When ZnS [P63mc, no. 186] (ε_[1-100] = +1%, uniaxial) is calculated with Stillinger-Weber (force field), the strain-induced change in total energy is 0.360 meV per atom and the longitudinal stress in uniaxial tension (+) or compression (−) is 0.583 GPa. When PtAl3Mo4 [Fmm2, no. 42] is calculated with DFT (LDA) (remark: doubtful: it includes the strain energy of another functional's geometry), the E_f is -0.21 eV per atom. We ran PET-MAD-S 1.6 (machine-learned potential) on AuLi4Cl3 [Pm-3m, no. 221] and found that its atomic volume is 17.8 Å³ per atom. When CuPb2O2F2 [I4/mmm, no. 139] is calculated with optB86b-vdW+U, the atomic volume is 14.4 Å³ per atom. When Ga3AlAsSb3 [P3m1] is calculated with HSE12s, the Debye temperature from elastic constants is 292.4 K. When Pt4RuFe3 [I4/mmm, no. 139] is calculated with DFT-r2SCAN (remark: not the ground state), the atomic volume is 14.1 Å³ per atom. When Ta2WNi [P4/mmm] is calculated with LAK (remark: doubtful: it includes the strain energy of another functional's geometry), the E_f is -0.04 eV per atom. We ran DFT (LDA) on SnAuAgLi2S4 [I222, no. 23] and found that its average electron effective mass is 0.21 m_0.